When La₂Au₆Al (space group P-3m1, no. 164) is calculated with MACE-MPA-0 (machine-learned potential), the V/N is 22.2 Å³ per atom.

We ran MACE-MPA-0 (machine-learned potential) on TiVO₄ (space group Pmc2₁, no. 26) and found that its V/N is 11.7 Å³ per atom.

When BaZrAs₂ (space group P6₃/mmc, no. 194) is calculated with PBEsol, the V/N is 25.8 Å³ per atom.

We ran PBEsol on Li₃GaH₆ (space group C2/m, no. 12) and found that its V/N is 8.3 Å³ per atom.

When Nb₂WVSe₈ (space group Cmmm, no. 65) is calculated with PBEsol, the V/N is 21.5 Å³ per atom.

When VRuNiSi₃ (space group Pmm2, no. 25) is calculated with MACE-MPA-0 (machine-learned potential), the V/N is 14.7 Å³ per atom.

When KSc₂Br₆ (space group P-31m, no. 162) is calculated with PET-OMat-S (machine-learned potential), the V/N is 35.3 Å³ per atom.

We ran HSE06 on ordered Sn₀.₅Ge₀.₅O₂ (space group I-4m2, no. 119) and found that its V/N is 11.9 Å³ per atom.

When La2Ir3CuAl4 (space group P-4m2) is calculated with HSE06, the V/N is 18.8 Å³ per atom.

We ran PBEsol on Fe₆PtPdMn₂ (space group P4mm, no. 99) (remark: doubtful) and found that its V/N is 11.7 Å³ per atom.

We ran PBEsol on Ti₆NbAl₅ (space group Cmmm, no. 65) (+0.8% biaxial strain in the (010) plane) and found that its V/N is 16.2 Å³ per atom.

We ran SevenNet-0 (machine-learned potential) on Ti₄CdC₂As (space group P-6m2, no. 187) and found that its V/N is 14.5 Å³ per atom.

When Pd7Al3 (space group C2/m) (-0.8% biaxial strain in the (010) plane) is calculated with SevenNet-l3i5 (machine-learned potential), the V/N is 14.8 Å³ per atom.

We ran r2SCAN on Ir₃B₂ (space group Imma, no. 74) and found that its V/N is 11.8 Å³ per atom.

When C₁₀H₁₂Cl₂AgN₄O₂ (space group P-1, no. 2) is calculated with rVV10, the V/N is 10.4 Å³ per atom.

We ran r²SCAN+D3(BJ) on HfZr₂S₂Se₄ (space group P3m1, no. 156) and found that its V/N is 24.4 Å³ per atom.